First-principles data

| Crystal | Space group | Method | Result |
|---|---|---|---|
| LiCo2O4 | Imma | r2SCAN+U | volumetric mass density 4.95 g/cm3; energy relative to competing phases 9 meV/atom |
| Y3CsTe4 | R-3m, No. 166 | r2SCAN+rVV10 | volumetric mass density 5.63 g/cm3; cohesive energy (E_coh) 4.58 eV atom⁻¹; DOS(E_F) 0.414 per eV per atom |